[r2SCAN+rVV10] CoCp2 adsorbed on bare rutile TiO2(110), undissociated, 0.87 molecules/nm² (remark: the gap nearly closes, so it's sensitive to the cell and method): shortest nonbonded distance from adsorbate H to surface Ti = 2.97 Å, largest change in Co-C bond length on adsorption = -0.081 Å, largest change in C-C bond length on adsorption = 0.018 Å